DFT results

- CaY4Bi5 (space group I4/m): r2SCAN elastic shear modulus 27 GPa, E 69 GPa
- Mg2PtGa3 (space group Cmcm): r2SCAN elastic shear modulus 26 GPa, E 71 GPa
- CuMg8Hg2MoTe12 (space group P1): r²SCAN+rVV10 elastic shear modulus 12 GPa, E 33 GPa
- ScCoGe (space group P-62m): r2SCAN elastic shear modulus 75 GPa, E 185 GPa
- YAlBr6 (space group P-1): r2SCAN elastic shear modulus 2 GPa, E 5 GPa
- Mg3Hg2Se5 (space group I-4m2): r²SCAN+rVV10 elastic shear modulus 15 GPa, E 41 GPa
- CaLaNiTaO6 (space group P21): r²SCAN+U elastic shear modulus 76 GPa, E 197 GPa
- K2Na2Nd4Nb2O13 (space group C2/c): r2SCAN elastic shear modulus 45 GPa, E 115 GPa
- CsLaTi2O6 (space group P4/mmm): r2SCAN elastic shear modulus 42 GPa, E 108 GPa
- BaYCuTe3 (space group Cmcm): r2SCAN elastic shear modulus 18 GPa, E 48 GPa
- BaCu2GeSe4 (space group P3121): r2SCAN elastic shear modulus 27 GPa, E 68 GPa
- Ta3AlN (space group Cmcm): r2SCAN elastic shear modulus 105 GPa, E 274 GPa
- GeF2 (space group P212121): r²SCAN+rVV10 elastic shear modulus 12 GPa, E 29 GPa
- BaPbHfTiO6 (space group R3m): r2SCAN elastic shear modulus 77 GPa, E 195 GPa
- SrBiGe(OH)Se3 (space group C2/m): r²SCAN+rVV10 elastic shear modulus 17 GPa, E 44 GPa
- KNbTeO6 (space group P312): r2SCAN elastic shear modulus 24 GPa, E 64 GPa [experimental value: KNbTeO6 (phase not stated): shear modulus = 80.6 GPa (ceramic, 298 K), Young's modulus = 196 GPa (ceramic, 298 K)]